Compound  Space group  System  Theory  Remark  Result
reaction Al(N(CH3)2)(Me-amd)* → Al(Me-amd)* + N(CH3)2* on Al/Cu-terminated θ-CuAl2(101)  -  Me-amd: N,N'-dimethylacetamidinate  optB88-vdW//rev-vdW-DF2  the same calculation in rev-vdW-DF2 missed its lab check  activation energy (E_a) relative to the adsorbed reactant state 0.79 eV
SiO2 on (110) silicon  -  Si atom (bonded to 2 O at 1.62 Å and 2 Si at 2.32 to 2.35 Å; bonded to the added O; 1.0 Å into the Si from the interface) at interstitial O (charge 0; 0.3 Å into the Si from the interface) in a stack  r2SCAN ΔSCF on HSE06 geometries  atoms' shifts narrowly missed their lab check; one small model of the interface; the frozen core made Si's shifts 12% too large in test molecules  Si 2p CLS vs. the same atom with the defect absent 0.57 eV
surface decomposition of SiFI* to SiF* + I* on the Si termination of Mo5Si3(110)  -  -  r2SCAN+rVV10//rev-vdW-DF2  the same calculation in rev-vdW-DF2 missed its lab check  activation energy (E_a) relative to the adsorbed reactant state 0.31 eV
amorphous In-Zn-O with In:Zn = 1:3  -  O atom (bonded to 4 Zn; 3.27 Å from the defect) at interstitial H (charge -1; as a hydroxyl; nearest metals Zn at 2.4 Å, Zn at 2.9 Å, In at 2.9 Å, Zn at 2.9 Å and In at 3.0 Å)  r2SCAN meta-GGA  not checked against measurements; a learned potential made the glass; it may ionize in a larger cell; metals trap two of the electrons, and in HSE06 such forms are almost never as stable as charge +1; includes a lasting rearrangement of the glass; without the cell's charged background, about 0.2 eV higher per unit of positive charge; with the core hole its sign may differ  initial-state contribution to the O 1s binding energy shift from the average over O atoms in the defect-free film -0.31 eV; initial-state oxygen 1s core-electron binding energy minus that of the same atom without the defect -0.31 eV
β-gallium oxide  C2/m  S_O–S_O, charge +1, spin 1/2, on the O site with 3 Ga at a mean 1.91 Å and the O site with 3 Ga at a mean 1.91 Å, about Ci symmetry, nucleus: Ga with 4 O at 1.83 to 1.86 Å, 4.77 Å from the atom with the most spin, mean of 2 alike  DD-PBE0 on HSE06 geometries  this charge is never the stable one  spin-up minus spin-down electron count in the atom's Voronoi cell 0.002 electrons
clean monoclinic ZrO2(-111) surface  -  I atom (bonded to Si, and to Zr of the surface) of intact adsorbed SiH2I2, coverage 0.75 per nm²  PBEsol ΔSCF on r2SCAN+rVV10 geometries  not checked against measurements; partly dissociated, with a bond stretched by over 18%; at best metastable, as a reacted form is lower  I 3d5/2 core-level shift (CLS) from the line of I bound to Si in gas-phase SiH2I2 -1.60 eV
wurtzite GaN  P63mc  Pd on Ga's site, charge +1, spin 1, about C3v symmetry, nucleus: N with 4 Ga at 1.93 to 1.95 Å, 4.92 Å from the atom with the most spin, mean of 6 alike  r2SCAN on HSE06 geometries  in a test radical the isotropic part was over 25% off the all-electron value  isotropic part of the nitrogen-14 hyperfine tensor 1.98 MHz; ¹⁴N anisotropic hyperfine constant b (A∥ = a + 2b) 0.67 MHz
W–O bond cleavage in WO2(OH)-OWO2OH (a cluster model of WO3) by HF in aqueous solution  -  no further explicit waters, etchant at 1 mol/L, a path on which the metal first binds the new group  r2SCAN-D4/SMD//B3LYP-D4  this method missed its lab check; includes the metal's uptake of water; the metal may hold too few waters; forms with a further bridge, which can be much lower, were left out  relative Gibbs energy of the pre-reactive complex (25 °C, separated reactants as zero) 1.9 kJ/mol; relative Gibbs energy of TS1 (W-F bond forming and H transfer, 25 °C, separated reactants taken as zero) 6.6 kJ/mol; ΔG of the intermediate vs. separated reactants (bond intact, new ligand other than H2O on the metal, 25 °C) -40.8 kJ/mol; Gibbs energy of the W–O cleavage transition state (TS2) at 25 °C measured from the reactants at infinite separation 3.1 kJ/mol; product-complex free energy at 25 °C, referenced to the free reactants -4.3 kJ/mol
rhombohedral perovskite lanthanum aluminate  -  Ti_La  DD-RSH-CAM  this method missed its lab check on levels  spectral width of the emission at T = 300 K (e⁻ capture, initial q = +1) 0.83 eV
Si2H6 adsorbed on a silicon-terminated Mo3Si(110) slab precovered with 14.8 fluorine atoms per nm²  -  1.35 nm² cell  rev-vdW-DF2  the surface itself rearranges; the layer rearranges into a lower form than its reference; it may split as it lands; may include a further rebuilding of the surface  q_Bader(ads) 0.04 e; adsorption-induced work function shift Δφ -0.04 eV; harmonic ν_max of the adsorbate 2167 cm-1
monoclinic hafnium oxide  P2_1/c  Lu_Hf–S_O, charge +1, on the O site with 3 Hf at 2.04 to 2.14 Å  r2SCAN meta-GGA  -  Bader charge of one Hf atom 4.0 Å from the defect center 2.66 e; Bader charge of one O atom 4.2 Å from the defect center -1.33 e; Bader charge of one O atom 4.6 Å from the defect center -1.35 e; Bader charge of one O atom 4.7 Å from the defect center -1.34 e; Bader charge of one O atom 5.5 Å from the defect center -1.35 e
interstitial Ta in amorphous Al2O3  -  Fermi level at mid-gap  r2SCAN meta-GGA  not checked against measurements; a learned potential made the glass; a higher charge may be more stable  preferred charge state 3 e
amorphous In-Ga-Zn oxide (In:Ga:Zn = 2:3:1)  -  O atom (neighbours Ga at 1.88 Å (which has 4 O), Zn at 2.09 Å (4 O), In at 2.21 Å (5 O), Ga at 2.23 Å (5 O); 2.1 Å from the defect) at an O vacancy (charge +2; the missing O was bonded to 1 In and 2 Ga; nearest metals In at 2.0 Å, Ga at 2.3 Å, Ga at 2.5 Å, Ga at 3.5 Å and Ga at 3.7 Å)  LAK with a full core hole on r2SCAN geometries  such values missed their lab check; a learned potential made the glass; includes a lasting rearrangement of the glass  chemical shift of the O K absorption edge onset vs. the same atom with the defect absent -0.64 eV; centre-of-gravity shift of the O K-edge absorption spectrum with respect to the same atom in the defect-free cell -0.53 eV
Ge (germanium)  -  In_Ge–Li_i, in its lowest form at each charge  HSE06 hybrid DFT  -  lowest eigenvalue of the elastic dipole tensor in charge state 0 (positive for lattice expansion) 7.2 eV; second-largest principal component of the elastic dipole tensor for charge state 0 (positive if the defect expands the lattice) 7.2 eV; elastic dipole tensor, max. principal value (q = 0, > 0 for expansion) 9.3 eV
Si–Si bond oxidation by ClO⁻ in water at a Si(OH)F-Si edge site of the H-capped Si10 cage cluster modeling Si(100)  -  3 further explicit waters, etchant at 1 mol/L, multistep oxidation  LC-ωPBE-D3(BJ)/SMD//B3LYP-D4  this method missed its lab check; the change with temperature is unreliable; rough, as its top isn't a saddle; only the oxidant's O transfer was searched, and its Cl transfer may be much faster  lg(k/s⁻¹) per bond from Eyring theory at 80 °C and c(etchant) = 1 mol/L 5.4
individual Sb adatom on a bare (100)-oriented cubic TaN substrate with structural distortion  -  -  RPBE  the same calculation in r2SCAN+rVV10 missed its lab check on barriers; a soft, vacancy-free slab, unlike the real crystal  hopping barrier in the direction with the second-lowest diffusion barrier 0.425 eV
antiferrodistortive strontium titanate  -  Cd_Ti, charge -1, spin 1/2, about C1 symmetry, nucleus: O with 1 Ti at 1.91 Å, 1 Cd at 2.22 Å and 2 Sr at 2.45 to 2.51 Å, 2.24 Å from the atom with the most spin  HSE06 hybrid DFT  this charge is never the stable one; some of the distortion may be the host's own  p-projected spin magnetization within the atom's PAW sphere 0.365 electrons
H substituting for one Ti atom in the first layer of the Ti(0001) surface  -  H sits at the side of the vacancy, whose formation is included  RPBE on rescaled rev-vdW-DF2 geometries  the same calculation in rev-vdW-DF2 missed its lab check on pure metals; magnetic, but relaxed without spin; metastable, as the impurity lies lower away from the site  substitution energy E_sub, H on Ti site, μ_H = ½ μ(H2, gas), μ_Ti = μ(bulk Ti) 0.15 eV; ΔE_seg (this site minus the equivalent site at 4.5 Å depth) -1.32 eV
clean InAs(001) with the β2(2×4) reconstruction  -  reaction In(CH3)3(g) → In(CH3)2* + CH3* (dissociative adsorption; In(CH3)2 goes to the As atom and CH3 to the In atom) at a threefold atom at the trench's edge and the dimer atom that it bears (bare In and bare As), 2.96 nm² cell  r2SCAN+rVV10  -  zero-point vibrational contribution to ΔE_ads in the pre-reaction state 0.02 eV; ZPE(product) − ZPE(separated reactants) 0.04 eV
adsorbate-free Al(111)  -  Si atom (in Cl3Si; bonded to 3 Cl, and to Al of the surface) of the adsorbed product of the step SiCl4 → SiCl3* + Cl*, coverage 0.91 per nm²  r2SCAN on r2SCAN+rVV10 geometries  the product may have lower forms  net Bader charge of the silicon atom in the ground state 1.54 e; Bader charge on core-ionised Si, counting the hole's positive charge 1.14 e; adsorbate's uptake of Bader electrons in response to core ionisation (overstates the charge transfer) 0.62
amorphous In-Zn-O with In:Zn = 1:5  -  O atom (neighbours Zn at 1.96 Å (which has 5 O), Zn at 2.00 Å (4 O), In at 2.10 Å (5 O), In at 2.35 Å (6 O)), defect-free, quenched sample 6  r2SCAN ΔSCF  not checked against measurements; a learned potential made the glass  oxygen 1s core-level binding energy minus its mean value in the film without defects -0.25 eV
amorphous SiO2 with 1.4 free OH per nm²  -  etch step (*O)2Si(OH)2 + H2O(g) + H2O(g) → (*O)Si(OH)3 + *OH + H2O(g) (H2O breaking the Si-O back bond, with a second H2O as the proton's relay; once the site has reacted with 1 H2O), at the Si that starts bonded to O at 1.61, O at 1.62, O at 1.63 and O at 1.63 Å, whose 1.63 Å bond breaks, 1.45 nm² cell  HSE06-D3(BJ)//r2SCAN+rVV10  r2SCAN+rVV10 missed its lab check on barriers; one patch of a glass that a learned potential made; one site of one small amorphous model; the barrier may be largely the molecule's release from another site; the surface is metastable, as it has a lower form  reaction barrier measured from the adsorbed initial state 0.99 eV; TS energy relative to isolated reactants -0.30 eV; E_a,rev (from adsorbed products) 0.31 eV
Si–O bond cleavage in Si(OH)3-OSi(OH)3 (a cluster model of SiO2) by HF in aqueous solution  -  1 further explicit water, etchant at 1 mol/L, associative path  PBE0-D3(BJ)/SMD//B3LYP-D4  this method missed its lab check  Gibbs free energy barrier at 25 °C (largest rise from the reactants or any preceding minimum) 67.9 kJ/mol; lg(k/s⁻¹) per bond from Eyring theory at 25 °C and c(etchant) = 1 mol/L 0.9
gas-phase metathesis of MoI4 with SiH3N(CH3)2 to form Mo(N(CH3)2)I3 and SiH3I  -  -  ωB97X-D3(BJ)  -  length of the reacting Mo–I bond in the first reactant 2.53 Å; Mayer bond order of the reacting Mo-I bond in the first reactant 1.28; atomic charge of Mo in the first reactant from Hirshfeld population analysis 0.34 e; r(Si-N) for the reacting bond of reactant 2 1.72 Å; Si–N Mayer bond order in the second reactant (reacting bond) 1.11; Hirshfeld partial charge on the Si atom of the second reactant 0.34 e
Si(111), with one H on each top Si atom  -  etch step (*Si)3Si(OH) + H2O(g) + NH3(g) → (*Si)2Si(OH)2 + *SiH + NH3(g) (H2O breaking the Si-Si back bond, with NH3 as the proton's relay), 1.15 nm² cell  rev-vdW-DF2//r2SCAN+rVV10  not checked against measurements  energy of co-adsorption of both molecules prior to reaction (exothermic negative) -0.97 eV; overall reaction energy (isolated reactants to isolated products) -0.10 eV; reaction energy from separated reactants to adsorbed products -0.28 eV; E_des of the gaseous product 0.19 eV
rhombohedral aluminum fluoride  -  Au_i  HSE06 hybrid DFT  -  nearest-neighbour distance d_NN of Au (neighbour: F), charge +2 2.08 Å; nearest-neighbour distance d_NN of Au (neighbour: F), charge +1 2.26 Å; nearest-neighbour distance d_NN of Au (neighbour: F), charge -1 2.30 Å
α-Al2O3  R-3c  In on Al's site, net spin 1 μB at charge +1 and 0 μB at charge 0  HSE06 hybrid DFT  from an extrapolated curve; such values missed their lab check  Franck–Condon relaxation energy in charge state +1 after a vertical transition from charge state 0 0.99 eV; Huang–Rhys factor in charge state +1, starting from the geometry of charge state 0 16
adsorbate-free Pd(111)  -  surface Pd atom (bonded to H and 9 Pd; level with the adsorbate-free surface's top heavy atom; one of 6 alike) beside reacted SiH4 (split into SiH (on Pd) and 3 × H (on Pd)), coverage 0.95 per nm²  r2SCAN on r2SCAN+rVV10 geometries  other products may be lower  net Bader charge of the palladium atom in the ground state 0.00 e; Bader charge on core-ionised Pd, counting the hole's positive charge 0.18 e; range (max − min) of Pd 3d5/2 shifts over like atoms in the initial-state approximation 0.09 eV
GaAs (gallium arsenide)  -  Te_As–V_Ga, charge -2, atom: Te with 3 Ga at 2.63 Å, part of the defect  r2SCAN ΔSCF  such values missed their lab check, which had only other elements; one k-point can split like atoms by about 0.3 eV  Te 3d XPS chemical shift vs. Te on the As site (q = +1) -1.17 eV; initial-state contribution to the Te 3d core-level shift relative to substitutional Te on the As site in charge state +1 -1.20 eV; core-hole screening contribution to the Te 3d binding-energy shift with respect to substitutional Te_As with charge +1 0.03 eV
Zn-site-doped InGaZnO4 (R3m, Sb/(Sb + Zn) = 4 at.%, N_Sb = 4.9×10²⁰ cm⁻³)  -  crystal with Ga and Zn in separate layers, periodic array of neutral dopants, at the undoped r2SCAN lattice, site symmetry m, no spin-orbit coupling  LAK on r2SCAN geometries  not checked against measurements  calculated intrinsic band gap of the host material 1.980 eV
interstitial Si near the interface of HfO2/SiO2 on Si(001)  -  1.7 Å into the amorphous SiO2 from interface 2, the first interface of SiO2 with HfO2, bonded to 2 O at charge +2, bonded to 3 O + 1 Si at charge 0, Fermi level at the VBM of Si, against Si  r2SCAN meta-GGA  one site in one model; includes a wider rearrangement of the stack; not converged with the cell's size; not checked against measurements  formation energy, charge state +2 0.54 eV; formation energy, charge state +1 1.46 eV
ferroelectric Pca2_1 ZrO2(001) film sandwiched between Ti-terminated TiN(111) electrodes under short-circuit conditions  -  8 cation planes thick, rock-salt TiN strained to fit the film, abrupt single-domain model, polarization counted from cubic fluorite, with 1/2 O removed for each outermost cation at its top interface, polarized toward the top interface, at the interface that the polarization points toward  r2SCAN+rVV10  not checked against measurements; the film reconstructed here  areal number density of film O to electrode Ti contacts 11.3 per nm²; shortest contact distance between film O and electrode Ti atoms 2.06 Å; average O(film)–Ti(electrode) bond length 2.17 Å; areal number density of film Zr to electrode Ti contacts 27.5 per nm²; shortest contact distance between film Zr and electrode Ti atoms 2.86 Å; average Zr(film)–Ti(electrode) bond length 3.28 Å